{"compound": "HZO", "space_group": "#7", "system": "tungsten on the hafnium site, polar orthorhombic phase, Hf and Zr in alternate (001) planes, charge +1, spin 1/2, about C1 symmetry, nucleus: Hf with 7 O at 2.02 to 2.26 Å, 3.79 Å from the atom with the most spin", "method": "hybrid DFT (HSE06)", "remark": "hardly checked against measurements for such a metal; the isotropic part lacks core polarization", "isotropic ¹⁷⁷Hf hyperfine coupling a [MHz]": 1.88, "axial ¹⁷⁷Hf hyperfine coupling b (A∥ = a + 2b) [MHz]": 0.22}